Simulation summary

Formula  Space group  Case  Theory  Result
GeSi2  Fmmm, no. 69  substitutional Ga on the Ge site (next to 2 Ge and 2 Si), 1/12 substitution  r²SCAN  calculated highest occupied to lowest unoccupied eigenvalue gap 0.000 eV
Ti3Ni  -  (001) film, about 8 Å thick, with Cu for the outermost Ni  HSE  work function φ 3.90 eV
KYIn2Br6  R3, no. 146  neutral Y-on-In antisite (site 1 of 2), periodic cell with 30 atoms  DD-PBE0  calculated largest Eg near the Fermi energy 2.057 eV; net magnetic moment of the simulation cell (spin only) 2 μB; highest spin moment of any atom 0.451 μB
RuIr3  P4/mmm  Au substituting for Ir (next to 8 Ir and 4 Ru), 1 in 24  r²SCAN  substitution energy E_sub 1.42 eV
Mn2FeRuNi2Ga2  P-4m2, no. 115  -  GGA-PBEsol  near-Fermi-level density of states (DOS, window half-width ≈ 0.4 eV) 0.704 states/eV per atom; spin polarisation in the vicinity of the Fermi level 47.76 %; highest spin moment of any atom 2.896 μB; magnetocrystalline anisotropy energy (positive for an easy axis) -0.002 meV atom⁻¹; MAE density (easy axis if positive) -0.032 MJ/m³; orbital magnetic moment of the most magnetic element 0.023 μB
NaAlI4(100) surface  I-4, no. 82  17.8 Å thin film  HISS+SOC  calculated bandgap energy 5.08 eV
CaB2S4  Cc, no. 9  neutral vacant S site (site 2 of 4), periodic cell with 42 atoms  HSE  average outward movement of the atoms coordinating the defect site -0.423 Å; maximum host-atom displacement 1.058 Å
Ti2MoAl  -  slab model of the (110) surface, thickness of about 14 Å, with substitution of the outermost Ti by Ta  mBEEF  near-Fermi-level density of states (DOS, window half-width ≈ 0.2 eV) 0.660 states/eV per atom
Ca2ZrO4(010) surface  Pbam, no. 55  9.8 Å thin film  r2SCAN+D3(BJ)-ATM  surface energy γ 1.42 J m-2
Co3Si  P63/mmc  -  GAM  near-Fermi-level density of states (DOS, window half-width ≈ 0.4 eV) 1.516 states/eV per atom
CaNi2Al2  Fmmm  -  HSE  calculated bandgap energy 0.00 eV
ordered Ag2Se0.25Te0.75  P1, no. 1  -  BLYP  calculated highest occupied to lowest unoccupied eigenvalue gap 0.183 eV